Ti2Ta(10-11) (space group No. 191), 6.8 Å film
functional: HSE06 hybrid DFT
calculated band gap: 0.00 eV

Pd2Zn3Al2 (space group No. 12)
functional: PET-OMat-S (machine-learned potential)
volume: 14.6 Å3/atom

Pt5Ni (space group No. 6)
functional: PBEsol+DMFT
highest long-lived on-site d-electron moment in the paramagnetic (PM) phase: 0.544 μB
highest instantaneous on-site magnetic moment of the d electrons: 1.061 μB
quasiparticle mass renormalisation: 1.339

Pt4CuSn (space group C2/m), (100) surface, 4.4 Å film
functional: BEEF-vdW
calculated band gap: 0.00 eV

ordered CaZnSi0.5Ge0.5 (space group No. 187)
functional: PET-OMAD-S (machine-learned potential)
minimum optical phonon frequency ω_min at the Γ point (imaginary modes negative): 58.80 cm^-1

ordered Mg2PtIn0.5Al0.5(11-20) (space group No. 187), 4.5 Å film
functional: SevenNet-0 (machine-learned potential)
surface energy per unit area: 0.80 J/m2

ordered Hf0.375Zr0.375Ti0.25N (space group No. 8), neutral N monovacancy (next to 4 Hf, 1 Ti and 1 Zr), 48-atom cell, from the pure elements
functional: r2SCAN+SOC
formation enthalpy: 3.61 eV

HfTaTe (space group P4/nmm)
functional: HSE06+D3(BJ)
remark: doubtful
N(E) within ~0.4 eV of EF: 0.472 states/eV per atom

Ca4MgTe5 (space group R-3m), neutral Ca vacancy (site 2 of 2), 30-atom cell
functional: r2SCAN meta-GGA
mean outward relaxation of the nearest neighbours around the defect: 0.027 Å
maximum host-atom displacement: 0.105 Å

Ba2F5 (space group No. 72), S on the F site (site 2 of 3), 1 in 20
functional: r2SCAN+SOC
substitutional energy: -2.78 eV

TaNi4P2(001) (space group No. 136), 5.2 Å film
functional: MACE-MPA-0 (machine-learned potential)
surface energy per unit area: 1.87 J/m2

In3Ga5Al2P6As4 (space group C2)
functional: PET-OMAD-S (machine-learned potential)
E_form: -0.32 eV/atom

As8Te3 (space group No. 12), neutral As monovacancy (site 3 of 4), 33-atom cell
functional: DFT-LDA
N(E) within ~0.4 eV of EF: 0.336 states/eV per atom

Rh2Cd5 (space group No. 55), neutral Rh monovacancy, 28-atom cell
functional: HSE06 hybrid DFT
N(E) within ~0.4 eV of EF: 0.338 states/eV per atom

CaPbHf2O6 (space group No. 44), La on the Ca site, 1 in 4
functional: HSE06 hybrid DFT
calculated largest energy gap near the Fermi level: 4.373 eV
calculated occupied-unoccupied gap: 0.000 eV

ZrTa2WC4 (space group No. 12)
functional: r2SCAN meta-GGA
N(E) within ~0.4 eV of EF: 0.344 states/eV per atom
Hill-averaged shear modulus GH: 205.8 GPa
Hill Young's modulus EH: 507.2 GPa
Poisson's ratio (Voigt–Reuss–Hill average): 0.233
isotropic aggregate VP: 6.854 km/s
isotropic aggregate VS: 4.046 km/s

NbWV2S8 (space group No. 25)
functional: rVV10
N(E) within ~0.4 eV of EF: 0.476 states/eV per atom
spin polarization near the Fermi level: -15.59 %
maximum atom-resolved spin moment: 0.980 μB

ordered Zr0.25Ti0.75Fe (space group No. 123), neutral Fe monovacancy, 32-atom cell
functional: r2SCAN-L
N(E) within ~0.4 eV of EF: 0.419 states/eV per atom

HfSnSe2Te2 (space group No. 164), Bi on the Hf site, 1 in 4
functional: r2SCAN+rVV10
N(E) within ~0.4 eV of EF: 0.218 states/eV per atom

In3AlN2P2 (space group Pm)
functional: PET-OMat-S (machine-learned potential)
volume: 21.3 Å3/atom

ordered Cd0.2Zn0.8Se0.3S0.5Te0.2 (space group No. 5)
functional: SevenNet-l3i5 (machine-learned potential)
volume: 24.1 Å3/atom

kusachiite (copper bismuth oxide)
functional: DFT (PBEsol)
remark: not the ground state; doubtful: the moment doesn't fit the electron count, so bands are partly filled on this k-mesh
N(E) within ~0.4 eV of EF: 0.167 states/eV per atom
spin polarization near the Fermi level: 46.69 %
maximum atom-resolved spin moment: 0.530 μB
expt.: ordered moment = 0.63 μB (for Cu, very low temperature)

Sr2PdAuIn4 (space group Amm2), (010) surface, 6.8 Å film
functional: r2SCAN meta-GGA
N(E) within ~0.2 eV of EF: 0.542 states/eV per atom

W2PtPd3 (space group Pmm2), (110) surface, 6.8 Å film
functional: r2SCAN+SOC
remark: doubtful: it includes the strain energy of another functional's geometry
surface energy per unit area: 2.19 J/m2

Pb3CdSSe3 (space group Cm), (010) surface, 6.3 Å film
functional: HISS
calculated Eg (direct): 1.248 eV

CsCl-type OsAl(110), 10.6 Å film
functional: HSEsol
N(E) within ~0.2 eV of EF: 0.681 states/eV per atom

Pd6Cu2Ge (space group C2/m)
functional: v2-sregTM
calculated band gap: 0.00 eV

MgSc5N6(010) (space group No. 12), 4.7 Å film
functional: r2SCAN meta-GGA
work function: 3.80 eV

TiVO4(110) (space group No. 51), 7.9 Å film
functional: vdW-DF2
work function: 5.19 eV

ordered In0.75Ga0.25Te0.625Se0.125S0.25 (space group No. 8)
functional: HSE06+D3(BJ)
calculated band gap: 0.57 eV

ScAlO3 (scandium aluminate) (space group No. 11), (010)-oriented surface, 6.5 Å film
functional: r2SCAN+rVV10
calculated band gap: 4.12 eV

IrRu3O8 (space group No. 148)
functional: MACE-MPA-0 (machine-learned potential)
volume: 10.1 Å3/atom